amorphous InGaZnO4 of low density (5.24 g/cm³), O atom (of a hydroxyl; neighbours Ga at 1.88 Å (which has 4 O), In at 2.15 Å (5 O); H at 0.966 Å; 0.97 Å from the defect) at interstitial H (charge +1; as a hydroxyl; nearest metals Ga at 2.4 Å, In at 2.6 Å, Zn at 3.2 Å, Zn at 3.4 Å and Ga at 3.8 Å) by DFT-r2SCAN (remark: such values missed their lab check; a learned potential made the glass; the structure isn't a minimum in HSE06; the sign means little, as η is near 1) -> C_Q(¹⁷O) 7.49 MHz, electric-field-gradient (EFG) asymmetry η 0.90
α-cristobalite SiO2(101) with 4.9 single silanols per nm², reaction O-AlBr2* + H → O-AlBr* + HBr (ligand's removal by a hydrogen atom; following O-H* + AlBr3 → O-AlBr2* + HBr; the grafted Al is bonded to one O and one OH of the surface), 1.63 nm² cell by HSE06-D3(BJ)//r2SCAN+rVV10 -> position of the reacted slab's lowest empty electronic state relative to E_vac after release of any product gas -2.80 eV